formula; symmetry; case; theory; remark; result
SnSiGe2; Cm; -; HSE06; -; "computed widest gap near the Fermi level 0.633 eV; computed gap between filled and empty levels 0.633 eV"
MnRh2Sb(100); I4/mmm; 6.1 Å thick; MACE-MPA-0 (machine-learned potential); -; surface energy 1.20 J/m2
CsRbTlSb(010); Imm2; 9.3 Å thick; HSE06; -; computed smallest direct gap 0.572 eV
Mn3Co7(101); P4/mmm; 7.2 Å thick; PBEsol; "not the ground state; doubtful"; work function 4.42 eV
HfZr3Sn2N2; P3m1; -; HSE12s; doubtful; density of states within about 0.4 eV of the Fermi level 0.417 states/eV per atom
NiCu5Al4(010); Cm; 8.1 Å thick; HSE06; -; computed band gap 0.00 eV
HfGeO4; P4/nbm; (100) surface, 7.6 Å film; PBEsol; -; ionization energy 7.52 eV
Cs4HBr3; Cmmm; neutral H self-interstitial (H_i), 32-atom supercell, elemental reference states; PBEsol; -; formation energy 0.63 eV
LaPt2AlSi; P4/nmm; neutral vacant Pt site (Va_Pt) (4-fold site), 40-site supercell; HSE06; -; density of states within about 0.4 eV of the Fermi level 0.531 states/eV per atom
A15 Nb3Ir; -; -; TM; -; density of states within about 0.4 eV of the Fermi level 0.755 states/eV per atom
Ge3SiO8; P2/m; -; PBEsol; -; "mean electronic relative permittivity 4.179; long-wavelength refractive index (mean over directions) 2.044"
YAlO3; Pnma; Cd substituting for Y, 1 in 8; PBEsol; doubtful: the moment doesn't fit the electron count, so bands are partly filled on this k-mesh; "computed widest gap near the Fermi level 4.911 eV; computed gap between filled and empty levels 0.000 eV"
CuMoO4(110); Cmcm; 4.8 Å thick; PBEsol+DMFT; -; "largest lasting moment of a d shell in the paramagnet 0.841 μB; largest instantaneous moment of a d shell 0.938 μB"
Y4Ga2SnGe3; Cm; -; PBEsol; -; "longitudinal speed of sound in a polycrystal 4.598 km/s; transverse speed of sound in a polycrystal 2.557 km/s; elastic Debye temperature 303.2 K"
CsTlO2; R-3m; neutral Tl-on-Cs antisite defect (Tl_Cs), 28-site supercell; HSE06; -; "computed widest gap near the Fermi level 1.954 eV; computed gap between filled and empty levels 1.954 eV"
HfPtPd2(001); Cmcm; 4.6 Å thick; PET-MAD-S 1.6 (machine-learned potential); -; surface energy 1.78 J/m2
CaYPt4In2; P-6m2; (11-20) surface, 9.1 Å film; PET-OMat-S (machine-learned potential); -; surface energy 0.97 J/m2
Mg2HfTi3O10; Cm; neutral Ti vacancy (site 3 of 3), 48-atom cell; r2SCAN+D3(BJ)-ATM; -; "net spin moment of the cell 0.000 μB; largest spin moment on one atom 0.751 μB"
YPtSi; Pnma; Hf substituting for Y, 1 in 8; PET-MAD-S 1.6 (machine-learned potential); -; substitution energy 0.68 eV
Y6RhZn5; C2/m; Ga substituting for Zn (next to 8 Y and 6 Zn), 1 in 15; HSE06; -; substitution energy -0.68 eV
PdGa3; -; (100) slab, about 8 Å thick, with silicon in place of the outermost gallium; PBEsol; -; computed band gap 0.00 eV
MgCd3STe3; R3m; neutral vacant Cd site (Va_Cd) (next to 1 S and 3 Te), 32-site supercell; r²SCAN; -; "mean outward shift of the defect site's first shell of neighbours -0.191 Å; largest shift of a host atom 0.219 Å"
Zr4RuOs3Fe4Sn4; P-43m; -; AM05; doubtful: it includes the strain energy of another functional's geometry; formation energy -0.31 eV/atom
Y2AuZn5; P2_1/m; -; PBEsol; -; "lattice constant a 4.161 Å; lattice constant b 8.860 Å; lattice constant c 8.223 Å"
Fe3Co2Pd; P4/mmm; -; PBEsol+DMFT; -; "largest lasting moment of a d shell in the paramagnet 2.616 μB; largest instantaneous moment of a d shell 2.815 μB"
CoNi; P-6m2; (11-20) surface, 3.7 Å film; PBEsol; -; work function 4.66 eV
Ba3V2O8; R-3m; O-site P (P_O) (5-fold site), with 3.12% phosphorus; HSE06; -; "lattice constant a 5.948 Å; lattice constant c 21.27 Å; mean distance from the doped site to its nearest neighbour 2.229 Å; change in volume per atom 3.557 %"
SrLa2Ag; P4mm; (110) surface, 8.0 Å film; HSE03; -; work function 2.68 eV
Zr3Fe(100); Cmcm; 8.1 Å thick; r2SCAN+rVV10; doubtful: it includes the strain energy of another functional's geometry; surface energy 1.85 J/m2
TaPt2Se2S3Te; Cm; -; PBEsol; doubtful: it includes the strain energy of another functional's geometry; energy of mixing from TaPt2Se5Te and TaPt2S5Te in the Cm structure -27.20 meV/atom
SrAuP(100); I-4m2; 4.3 Å thick; PBEsol; -; computed band gap 0.00 eV
LaYO2Te; I4mm; Te-site As (As_Te), site fraction 1/5; HSE06; -; "computed widest gap near the Fermi level 1.575 eV; computed gap between filled and empty levels 0.000 eV; net spin moment of the cell 1 μB; largest spin moment on one atom 0.512 μB"